Computed values

Q: What does DFT (r2SCAN) give for Na2SnRuO6 [P21/c]?
A: The atomic volume is 11.3 A^3/atom.

Task: estimate the DFT (r2SCAN) result for Ti5CoC5 [P4/nmm, no. 129].
Answer: atomic volume 10.3 A^3/atom

Task: estimate the r²SCAN+U result for V2MoO5 [Cc].
Answer: maximum magnetic moment on an individual atom 1.64 Bohr magnetons, magnetic polarization J 0.13 T and energy by which FM order is favored over the best competing order -11.4 meV per magnetic atom

Q: What does r²SCAN+rVV10 give for Bi2Sb2Te3 [R-3m, no. 166]?
A: The atomic volume is 33.8 A^3/atom.

Q: What does r²SCAN+rVV10 give for BeSnBi2 [P-1]?
A: The atomic volume is 28.3 A^3/atom.

Task: estimate the DFT (r2SCAN) result for the (001) surface plane of Ti2Mn3Al [C2/m, no. 12].
Answer: E_surf 2.30 J/m2

Q: What does hybrid DFT (HSE06) give for Ti2AlN MAX phase?
A: The mass per unit volume is 4.41 g/cm^3 and the energy above the lowest-energy combination of other phases is -53 meV per atom.
Measurements on it find a density of 4.31 g/cm³ (ceramic).

Q: What does DFT (r2SCAN) give for SrMo2O5 [C2/m]?
A: The maximum magnetic moment on an individual atom is 1.23 Bohr magnetons, the magnetic polarization J is 0.00 T and the spin polarization ratio at the Fermi energy (absolute value) is 0.00 %.

Task: estimate the DFT (r2SCAN) result for the (30-1) surface of Fe6SiB [P21/m].
Answer: E_surf 2.20 J/m2

Q: What does r²SCAN+rVV10 give for Hf6O12(O2) [P-1, no. 2]?
A: The calculated minimum vertical gap between the valence and conduction bands is 2.93 eV.

Task: estimate the r²SCAN+U result for lanthanum copper oxide [Cmce, no. 64].
Answer: m_net per magnetic atom (spins free to rotate) 0.00 Bohr magnetons

Q: What does r²SCAN+rVV10 give for Ca8FeBi3ON2 [P4/mmm, no. 123] (remark: the magnetic order is undecided)?
A: The maximum magnetic moment on an individual atom is 2.76 Bohr magnetons, the magnetic polarization J is 0.00 T, the spin polarization ratio at the Fermi energy (absolute value) is 0.00 % and the energy by which FM order is favored over the best competing order is 0.0 meV per magnetic atom.